formula & space group & theory & mean density of states in a window of roughly ±0.4 eV centred on EF [states/eV per atom] & degree of spin polarisation around EF [%] & highest spin magnetic moment among all atomic sites [μB] \\
\hline
Ir3UB2 & P6/mmm, no. 191 & r2SCAN & 0.662 & 55.78 & 2.178 \\